DFT results

At the RPBE + dilute-defect thermodynamics level, a titanium vacancy in Ti$_5$Si$_3$ (pentatitanium trisilicide) (P6$_3$/mcm) (site with 4 equivalent positions in the cell and 3.2 symmetry) (remark: the same calculation in r2SCAN missed its lab check on diffusion in compounds) shows an effective (Arrhenius) formation energy at 300 °C (stoichiometric crystal) of 2.51 eV, an effective (Arrhenius) formation energy at 300 °C (0.2 at.% excess Si) of 1.63 eV and an effective (Arrhenius) formation energy at 300 °C (0.2 at.% excess Ti) of 3.06 eV.
According to RPBE + dilute-defect thermodynamics, a ruthenium vacancy in RuSi (ruthenium monosilicide) (Pm$\bar{3}$m) (remark: the same calculation in r2SCAN missed its lab check on diffusion in compounds) has an effective (Arrhenius) formation energy at 300 °C (stoichiometric crystal) of 0.66 eV, an effective (Arrhenius) formation energy at 300 °C (0.2 at.% excess Ru) of 1.32 eV and an effective (Arrhenius) formation energy at 300 °C (0.2 at.% excess Si) of 0.00 eV.
According to PBEsol + dilute-defect thermodynamics, a copper vacancy in AlCu$_3$ (Pmmn) (2-fold Wyckoff position with mm2 symmetry, in the setting with a < b) (remark: the same calculation in r2SCAN missed its lab check on diffusion in compounds) has an effective (Arrhenius) formation energy at 300 °C (stoichiometric crystal) of 1.03 eV, an effective (Arrhenius) formation energy at 300 °C (0.2 at.% excess Al) of 0.93 eV and an effective (Arrhenius) formation energy at 300 °C (0.2 at.% excess Cu) of 1.12 eV.
At the RPBE + dilute-defect thermodynamics level, Ti vacancy in Al3Ti (I4/mmm) (D022 structure) (remark: the same calculation in r2SCAN missed its lab check on diffusion in compounds) shows an effective (Arrhenius) formation energy at 300 °C (stoichiometric crystal) of 1.30 eV, an effective (Arrhenius) formation energy at 300 °C (0.2 at.% excess Al) of 0.39 eV and an effective (Arrhenius) formation energy at 300 °C (0.2 at.% excess Ti) of 2.23 eV.
According to RPBE + dilute-defect thermodynamics, lutetium on the silicon site in LuSi (lutetium monosilicide) (Cmcm) (remark: not checked against measurements) has an effective (Arrhenius) formation energy at 300 °C (stoichiometric crystal) of 4.31 eV, an effective (Arrhenius) formation energy at 300 °C (0.2 at.% excess Lu) of 0.60 eV and an effective (Arrhenius) formation energy at 300 °C (0.2 at.% excess Si) of 6.77 eV.
According to PBEsol + dilute-defect thermodynamics, Re vacancy in Re2Al (I4/mmm) (remark: the same calculation in r2SCAN missed its lab check on diffusion in compounds) has an effective (Arrhenius) formation energy at 300 °C (stoichiometric crystal) of 2.74 eV, an effective (Arrhenius) formation energy at 300 °C (0.2 at.% excess Al) of 2.27 eV and an effective (Arrhenius) formation energy at 300 °C (0.2 at.% excess Re) of 3.21 eV.
At the r2SCAN + dilute-defect thermodynamics level, a native nickel interstitial in NiAl (nickel monoaluminide) (Pm$\bar{3}$m) (Ni-Ni dumbbell on the Ni site, approximately along ⟨101⟩) (remark: not checked against measurements) shows an effective (Arrhenius) formation energy at 300 °C (stoichiometric crystal) of 4.05 eV, an effective (Arrhenius) formation energy at 300 °C (0.2 at.% excess Al) of 4.73 eV and an effective (Arrhenius) formation energy at 300 °C (0.2 at.% excess Ni) of 3.70 eV.
At the RPBE + dilute-defect thermodynamics level, an aluminum vacancy in AlAu (P2$_1$/m) (Wyckoff multiplicity 2, site symmetry m, lowest such form found, β = 92°) (remark: the same calculation in r2SCAN missed its lab check on diffusion in compounds) shows an effective (Arrhenius) formation energy at 300 °C (stoichiometric crystal) of 0.67 eV, an effective (Arrhenius) formation energy at 300 °C (0.2 at.% excess Al) of 1.02 eV and an effective (Arrhenius) formation energy at 300 °C (0.2 at.% excess Au) of 0.11 eV.